Relaxed structures from a DFT study of Rh on Si's site at the perfect 60° dislocation in Si (Fd-3m)

They can include metastable forms and reference structures, such as a clean host or a free molecule. Learned potentials proposed many of the starting structures, and made any amorphous part.

The defect in the dipole's cell (RhSi575), relaxed in r2SCAN:
576
Lattice="18.2425 -18.9558 -1.0481 21.6862 18.9558 0.6063 0 0 15.3992" pbc="T T T"
Si 23.823 -0.406 -0.199
Si 25.977 0.407 -0.228
Si 22.106 -3.558 -0.05
Si 17.618 -2.758 -0.067
Si 19.825 -16.199 0.012
Si 22.11 -15.398 0.023
Si 20.045 -6.72 0.045
Si 22.258 -5.923 0.04
Si 15.469 -3.596 0.003
Si 29.103 -3.307 0.049
Si 24.32 -2.741 -0.047
Si 15.478 -15.437 0.067
Si 15.635 -13.085 0.136
Si 22.275 -13.029 0.07
Si 17.84 -12.252 0.088
Si 24.549 -12.261 0.109
Si 17.888 -9.891 0.105
Si 24.596 -9.866 0.103
Si 20.099 -9.084 0.078
Si 13.497 -6.836 0.144
Si 26.847 -6.632 0.104
Si 15.637 -5.949 0.083
Si 11.296 -3.177 0.138
Si 13.538 -9.155 0.174
Si 26.852 -9.058 0.16
Si 29.107 -5.746 0.172
Si 11.339 -9.888 0.344
Si 31.559 -2.648 0.339
Si 10.892 -0.928 0.328
Si 32.232 -0.335 0.447
Si 9.129 -6.144 0.481
Si 38.806 -0.425 0.521
Si 34.506 0.391 0.522
Si 6.915 -6.789 0.606
Si 9.144 -3.858 0.589
Si 34.945 2.726 0.731
Si 4.998 -2.746 0.758
Si 30.794 3.83 0.893
Si 33.023 6.762 0.88
Si 5.439 -0.408 0.97
Si 7.712 0.316 1.038
Si 1.153 0.413 0.978
Si 30.809 6.115 1.004
Si 29.045 0.9 1.138
Si 8.401 2.628 1.132
Si 28.598 9.86 1.142
Si 28.64 3.147 1.337
Si 10.841 3.303 1.339
Si 10.841 5.76 1.292
Si 26.441 6.808 1.337
Si 13.084 9.083 1.308
Si 26.399 9.127 1.31
Si 17.675 5.916 1.433
Si 24.3 5.922 1.392
Si 13.092 6.653 1.356
Si 19.888 6.709 1.431
Si 19.838 9.073 1.404
Si 15.347 9.865 1.38
Si 22.051 9.874 1.378
Si 22.102 12.235 1.4
Si 15.399 12.255 1.38
Si 17.676 13.018 1.422
Si 24.308 13.065 1.352
Si 24.467 15.418 1.424
Si 15.618 2.732 1.492
Si 22.311 2.743 1.537
Si 17.828 3.55 1.512
Si 24.468 3.566 1.465
Si 17.877 15.385 1.493
Si 20.149 16.185 1.493
Si 13.97 -0.451 1.67
Si 20.537 -0.413 1.716
Si 27.181 -0.308 1.737
Si 16.108 0.394 1.657
Si 22.718 0.401 1.721
Si 18.756 -15.4 1.947
Si 18.751 -3.565 1.871
Si 25.546 -3.495 1.916
Si 14.367 -2.803 1.919
Si 20.939 -2.761 1.854
Si 27.794 -2.616 1.949
Si 16.52 -16.24 1.972
Si 18.929 -13.039 2.003
Si 21.167 -12.235 1.996
Si 21.22 -9.867 2.003
Si 16.793 -9.099 2.035
Si 23.458 -9.075 2.018
Si 16.734 -6.744 2.009
Si 23.421 -6.695 1.977
Si 18.918 -5.927 1.962
Si 25.657 -5.879 2.009
Si 12.358 -3.909 2.044
Si 14.573 -12.267 2.068
Si 14.609 -9.929 2.096
Si 27.974 -9.908 2.106
Si 30.229 -6.607 2.131
Si 12.433 -6.191 2.12
Si 32.523 -5.878 2.248
Si 10.236 -9.168 2.306
Si 32.641 -3.492 2.291
Si 31.167 0.698 2.267
Si 10.229 -6.868 2.367
Si 34.995 -2.765 2.357
Si 35.503 -0.433 2.445
Si 8.129 -2.95 2.548
Si 37.772 0.378 2.461
Si 5.869 -5.967 2.554
Si 5.945 -3.64 2.652
Si 33.95 3.606 2.672
Si 10.846 -0.896 2.774
Si 31.746 2.923 2.763
Si 34.053 5.936 2.778
Si 2.197 -0.397 2.904
Si 4.483 0.408 2.939
Si 8.569 -0.666 2.958
Si 4.955 2.747 2.996
Si 29.717 6.817 2.979
Si 29.698 9.121 3.039
Si 7.301 3.473 3.06
Si 7.421 5.865 3.091
Si 27.551 6.035 3.245
Si 9.709 6.612 3.195
Si 11.963 9.916 3.221
Si 25.312 9.928 3.228
Si 12.146 2.634 3.319
Si 14.282 5.889 3.304
Si 16.52 6.695 3.346
Si 23.194 6.719 3.316
Si 16.482 9.074 3.314
Si 23.14 9.075 3.295
Si 18.723 9.858 3.33
Si 18.78 12.226 3.344
Si 25.349 12.256 3.263
Si 21.021 13.026 3.337
Si 25.56 2.785 3.413
Si 14.392 3.504 3.381
Si 21.175 3.557 3.441
Si 27.651 3.709 3.371
Si 21.006 5.915 3.362
Si 21.211 15.387 3.407
Si 23.449 16.219 3.381
Si 12.686 0.313 3.499
Si 18.989 2.749 3.457
Si 17.214 -0.418 3.622
Si 19.38 0.402 3.611
Si 23.922 -0.393 3.671
Si 26.094 0.476 3.671
Si 15.476 -3.601 3.843
Si 22.105 -3.552 3.8
Si 17.621 -2.763 3.781
Si 24.326 -2.74 3.815
Si 19.822 -16.197 3.862
Si 15.461 -15.437 3.904
Si 22.104 -15.392 3.872
Si 22.272 -13.025 3.919
Si 17.838 -12.254 3.936
Si 20.099 -9.084 3.926
Si 20.047 -6.718 3.891
Si 15.635 -5.956 3.937
Si 22.261 -5.92 3.888
Si 11.22 -2.997 3.853
Si 15.628 -13.082 3.974
Si 24.545 -12.26 3.957
Si 17.887 -9.892 3.953
Si 24.593 -9.867 3.953
Si 26.848 -9.065 4.012
Si 13.509 -6.877 4.048
Si 26.837 -6.641 3.963
Si 29.091 -5.755 4.03
Si 29.076 -3.308 3.979
Si 13.54 -9.188 4.053
Si 11.335 -9.913 4.199
Si 31.506 -2.647 4.203
Si 32.055 -0.311 4.215
Si 9.138 -6.098 4.319
Si 34.401 0.401 4.333
Si 6.926 -6.764 4.449
Si 9.137 -3.799 4.414
Si 38.808 -0.431 4.373
Si 5.027 -2.747 4.625
Si 34.919 2.726 4.565
Si 33.011 6.734 4.739
Si 1.136 0.417 4.821
Si 30.799 3.768 4.773
Si 5.542 -0.421 4.861
Si 30.799 6.067 4.868
Si 7.884 0.294 4.976
Si 8.434 2.632 4.994
Si 28.602 9.883 4.987
Si 10.846 5.76 5.149
Si 26.428 6.847 5.134
Si 26.397 9.158 5.131
Si 10.856 3.309 5.199
Si 24.297 5.935 5.238
Si 13.097 6.649 5.211
Si 13.086 9.073 5.168
Si 15.345 9.866 5.23
Si 22.052 9.872 5.229
Si 15.391 12.259 5.232
Si 24.315 13.06 5.213
Si 15.606 2.734 5.34
Si 28.715 2.963 5.331
Si 24.449 3.581 5.324
Si 17.672 5.91 5.285
Si 19.887 6.705 5.284
Si 19.838 9.07 5.256
Si 22.105 12.234 5.252
Si 17.668 13.017 5.269
Si 17.836 15.383 5.326
Si 24.489 15.416 5.289
Si 20.122 16.182 5.332
Si 22.297 2.753 5.378
Si 17.825 3.543 5.362
Si 13.838 -0.497 5.493
Si 20.539 -0.412 5.545
Si 16.004 0.383 5.492
Si 22.704 0.411 5.534
Si 18.739 -3.571 5.717
Si 20.917 -2.761 5.693
Si 27.238 -0.327 5.677
Si 16.503 -16.237 5.815
Si 18.746 -15.404 5.796
Si 21.163 -12.239 5.847
Si 23.413 -6.701 5.83
Si 18.923 -5.93 5.81
Si 12.288 -3.741 5.807
Si 25.527 -3.505 5.783
Si 14.372 -2.807 5.757
Si 18.923 -13.043 5.853
Si 14.589 -12.282 5.924
Si 21.215 -9.87 5.854
Si 16.797 -9.098 5.885
Si 23.453 -9.081 5.87
Si 16.74 -6.743 5.858
Si 12.385 -6.066 5.936
Si 25.648 -5.886 5.87
Si 27.778 -2.64 5.881
Si 14.625 -9.955 5.956
Si 27.973 -9.904 5.96
Si 30.223 -6.598 5.992
Si 10.239 -9.152 6.147
Si 32.516 -5.866 6.099
Si 10.22 -6.848 6.207
Si 32.625 -3.476 6.155
Si 34.982 -2.76 6.204
Si 31.365 0.636 6.238
Si 35.458 -0.423 6.259
Si 37.748 0.381 6.292
Si 5.886 -5.962 6.409
Si 8.191 -2.949 6.423
Si 29.086 0.863 6.42
Si 5.99 -3.631 6.517
Si 33.993 3.612 6.538
Si 31.808 2.918 6.64
Si 34.069 5.939 6.634
Si 2.176 -0.393 6.731
Si 4.443 0.419 6.748
Si 4.954 2.752 6.837
Si 29.708 6.833 6.821
Si 8.771 -0.723 6.916
Si 7.3 3.487 6.9
Si 7.419 5.874 6.937
Si 29.701 9.135 6.881
Si 9.708 6.618 7.045
Si 27.573 3.874 7.139
Si 27.502 6.157 7.063
Si 23.144 9.079 7.147
Si 11.961 9.923 7.073
Si 25.329 9.905 7.088
Si 25.368 12.243 7.119
Si 12.149 2.603 7.18
Si 14.389 3.496 7.238
Si 14.278 5.884 7.161
Si 21.014 5.913 7.214
Si 16.516 6.692 7.196
Si 23.2 6.725 7.168
Si 16.478 9.072 7.163
Si 18.719 9.858 7.178
Si 18.774 12.226 7.191
Si 21.015 13.023 7.183
Si 21.195 15.385 7.242
Si 23.429 16.223 7.216
Si 18.992 2.749 7.308
Si 25.553 2.783 7.251
Si 21.179 3.553 7.296
Si 17.212 -0.415 7.439
Si 12.749 0.287 7.423
Si 19.389 0.401 7.444
Si 23.802 -0.398 7.499
Si 25.948 0.435 7.502
Si 22.059 -3.562 7.635
Si 17.616 -2.759 7.628
Si 24.25 -2.739 7.638
Si 19.823 -16.2 7.71
Si 22.108 -15.399 7.722
Si 20.039 -6.724 7.743
Si 22.249 -5.926 7.739
Si 15.467 -3.597 7.7
Si 15.475 -15.439 7.768
Si 15.633 -13.088 7.836
Si 22.274 -13.03 7.77
Si 17.838 -12.254 7.788
Si 24.547 -12.263 7.81
Si 17.885 -9.894 7.805
Si 24.593 -9.868 7.806
Si 20.096 -9.087 7.778
Si 13.495 -6.838 7.843
Si 26.837 -6.636 7.822
Si 15.636 -5.951 7.782
Si 11.299 -3.177 7.839
Si 13.535 -9.158 7.874
Si 26.848 -9.06 7.866
Si 29.093 -5.744 7.896
Si 29.062 -3.305 7.926
Si 11.336 -9.894 8.044
Si 10.893 -0.928 8.029
Si 31.531 -2.649 8.104
Si 9.129 -6.143 8.181
Si 38.8 -0.426 8.215
Si 32.221 -0.339 8.165
Si 34.497 0.387 8.229
Si 6.916 -6.789 8.306
Si 9.146 -3.857 8.29
Si 34.942 2.722 8.434
Si 4.999 -2.745 8.457
Si 30.787 3.811 8.602
Si 33.018 6.755 8.582
Si 5.44 -0.408 8.669
Si 7.713 0.317 8.738
Si 1.149 0.411 8.675
Si 30.805 6.1 8.707
Si 8.402 2.628 8.833
Si 28.599 9.86 8.842
Si 29.027 0.864 8.874
Si 28.633 3.121 9.041
Si 10.842 3.304 9.041
Si 10.841 5.761 8.997
Si 26.439 6.809 9.038
Si 13.081 9.092 9.026
Si 26.399 9.128 9.01
Si 17.675 5.915 9.133
Si 24.295 5.931 9.095
Si 13.091 6.658 9.065
Si 19.889 6.709 9.131
Si 19.838 9.073 9.103
Si 15.344 9.871 9.078
Si 22.051 9.874 9.077
Si 22.101 12.235 9.098
Si 15.392 12.265 9.081
Si 17.669 13.022 9.117
Si 24.308 13.065 9.05
Si 24.468 15.418 9.121
Si 15.618 2.732 9.193
Si 22.304 2.747 9.238
Si 17.829 3.55 9.212
Si 24.457 3.579 9.17
Si 17.847 15.39 9.169
Si 20.13 16.186 9.176
Si 13.971 -0.452 9.371
Si 20.527 -0.411 9.416
Si 27.144 -0.347 9.448
Si 16.109 0.394 9.358
Si 22.705 0.405 9.424
Si 18.756 -15.401 9.646
Si 18.74 -3.566 9.571
Si 25.439 -3.497 9.578
Si 14.371 -2.804 9.62
Si 20.922 -2.76 9.553
Si 16.521 -16.24 9.672
Si 18.928 -13.04 9.703
Si 21.166 -12.237 9.696
Si 21.215 -9.87 9.704
Si 16.791 -9.1 9.734
Si 23.451 -9.078 9.719
Si 16.732 -6.746 9.708
Si 23.408 -6.702 9.677
Si 18.916 -5.928 9.661
Si 25.633 -5.872 9.715
Si 12.361 -3.908 9.744
Si 14.571 -12.27 9.768
Si 14.608 -9.932 9.795
Si 27.975 -9.894 9.814
Si 12.434 -6.191 9.82
Si 27.641 -2.682 9.804
Si 30.22 -6.549 9.869
Si 10.235 -9.169 10.006
Si 32.529 -5.863 9.953
Si 32.668 -3.485 10.037
Si 31.163 0.67 10.003
Si 10.229 -6.868 10.067
Si 35.01 -2.764 10.054
Si 35.509 -0.434 10.148
Si 8.128 -2.949 10.248
Si 37.775 0.379 10.159
Si 5.868 -5.966 10.253
Si 5.944 -3.639 10.351
Si 33.947 3.598 10.376
Si 10.847 -0.895 10.474
Si 31.746 2.903 10.471
Si 34.052 5.93 10.479
Si 2.196 -0.397 10.6
Si 4.483 0.409 10.637
Si 8.57 -0.666 10.658
Si 4.956 2.748 10.695
Si 29.716 6.816 10.678
Si 29.698 9.12 10.738
Si 7.302 3.476 10.76
Si 7.423 5.87 10.793
Si 27.55 6.034 10.944
Si 9.71 6.621 10.898
Si 11.957 9.949 10.938
Si 25.311 9.93 10.928
Si 12.148 2.634 11.02
Si 14.284 5.889 11.006
Si 16.521 6.697 11.045
Si 23.192 6.722 11.019
Si 16.482 9.077 11.012
Si 23.138 9.078 10.997
Si 18.723 9.86 11.027
Si 18.779 12.229 11.039
Si 25.348 12.257 10.962
Si 21.02 13.027 11.033
Si 25.553 2.79 11.111
Si 14.394 3.504 11.082
Si 21.174 3.557 11.144
Si 27.647 3.708 11.069
Si 21.005 5.916 11.063
Si 21.203 15.389 11.092
Si 23.444 16.22 11.073
Si 12.688 0.313 11.2
Si 18.989 2.75 11.159
Si 17.214 -0.419 11.325
Si 19.379 0.402 11.316
Si 23.913 -0.391 11.369
Si 26.084 0.483 11.368
Si 15.479 -3.6 11.547
Si 22.082 -3.552 11.503
Rh 29.177 -3.199 11.535
Si 17.626 -2.764 11.488
Si 24.292 -2.742 11.514
Si 19.825 -16.195 11.561
Si 15.463 -15.439 11.604
Si 22.107 -15.388 11.571
Si 22.276 -13.02 11.619
Si 17.838 -12.254 11.635
Si 20.097 -9.084 11.626
Si 20.043 -6.718 11.591
Si 15.636 -5.956 11.638
Si 22.255 -5.92 11.589
Si 11.22 -2.997 11.553
Si 15.628 -13.084 11.674
Si 24.55 -12.249 11.657
Si 17.886 -9.892 11.653
Si 24.601 -9.852 11.653
Si 26.856 -9.028 11.712
Si 13.509 -6.876 11.748
Si 26.869 -6.582 11.658
Si 29.089 -5.543 11.735
Si 13.541 -9.188 11.753
Si 11.335 -9.913 11.899
Si 32.076 -0.384 11.931
Si 9.138 -6.098 12.018
Si 31.539 -2.735 11.995
Si 34.404 0.391 12.039
Si 6.925 -6.762 12.147
Si 9.137 -3.799 12.113
Si 38.815 -0.431 12.071
Si 5.022 -2.746 12.323
Si 34.923 2.718 12.267
Si 33.012 6.734 12.438
Si 1.14 0.418 12.52
Si 30.8 3.769 12.471
Si 5.54 -0.42 12.559
Si 30.799 6.068 12.566
Si 7.883 0.295 12.675
Si 8.435 2.634 12.693
Si 28.601 9.884 12.685
Si 10.848 5.764 12.848
Si 26.427 6.849 12.832
Si 26.396 9.16 12.83
Si 10.857 3.311 12.898
Si 24.297 5.935 12.94
Si 13.097 6.654 12.91
Si 13.088 9.083 12.868
Si 15.348 9.869 12.928
Si 22.051 9.875 12.929
Si 15.399 12.259 12.931
Si 24.313 13.062 12.912
Si 15.608 2.732 13.04
Si 28.717 2.962 13.024
Si 24.45 3.579 13.026
Si 17.672 5.912 12.984
Si 19.887 6.707 12.985
Si 19.838 9.072 12.955
Si 22.103 12.237 12.95
Si 17.675 13.017 12.968
Si 17.859 15.382 13.022
Si 24.482 15.418 12.985
Si 20.136 16.182 13.027
Si 22.299 2.751 13.082
Si 17.825 3.544 13.063
Si 13.838 -0.497 13.194
Si 16.005 0.382 13.193
Si 22.708 0.408 13.239
Si 27.843 -2.721 13.34
Si 20.543 -0.412 13.25
Si 27.264 -0.368 13.323
Si 18.748 -3.569 13.428
Si 20.93 -2.76 13.41
Si 16.509 -16.234 13.515
Si 18.751 -15.402 13.496
Si 21.165 -12.237 13.547
Si 23.414 -6.698 13.528
Si 18.925 -5.929 13.513
Si 12.288 -3.74 13.507
Si 25.55 -3.493 13.453
Si 14.373 -2.807 13.459
Si 18.925 -13.041 13.552
Si 14.591 -12.28 13.623
Si 21.216 -9.868 13.553
Si 16.798 -9.097 13.585
Si 23.454 -9.077 13.568
Si 16.742 -6.742 13.559
Si 30.23 -6.553 13.648
Si 12.386 -6.066 13.636
Si 25.646 -5.875 13.556
Si 14.627 -9.954 13.655
Si 27.98 -9.888 13.651
Si 10.239 -9.15 13.846
Si 32.538 -5.86 13.802
Si 10.22 -6.847 13.906
Si 32.751 -3.479 13.859
Si 35.057 -2.761 13.925
Si 31.378 0.636 13.917
Si 35.482 -0.421 13.96
Si 37.763 0.384 13.993
Si 5.885 -5.961 14.109
Si 8.189 -2.949 14.121
Si 29.092 0.853 14.089
Si 5.987 -3.63 14.215
Si 33.996 3.614 14.234
Si 31.812 2.919 14.335
Si 34.071 5.941 14.333
Si 2.176 -0.393 14.432
Si 4.444 0.421 14.448
Si 4.955 2.753 14.537
Si 29.707 6.839 14.517
Si 8.769 -0.723 14.615
Si 7.301 3.491 14.599
Si 7.422 5.88 14.635
Si 29.701 9.139 14.579
Si 9.71 6.628 14.741
Si 27.577 3.877 14.83
Si 27.502 6.16 14.759
Si 23.144 9.079 14.847
Si 11.964 9.95 14.761
Si 25.329 9.906 14.788
Si 25.366 12.244 14.818
Si 12.149 2.603 14.878
Si 25.568 2.767 14.942
Si 14.39 3.494 14.935
Si 14.28 5.881 14.857
Si 21.014 5.914 14.914
Si 16.517 6.692 14.896
Si 23.201 6.725 14.87
Si 16.481 9.071 14.861
Si 18.72 9.858 14.879
Si 18.777 12.225 14.891
Si 21.016 13.024 14.884
Si 21.196 15.385 14.945
Si 23.43 16.224 14.918
Si 18.993 2.749 15.009
Si 21.18 3.553 14.997
Si 17.214 -0.415 15.141
Si 12.748 0.287 15.122
Si 19.392 0.401 15.147
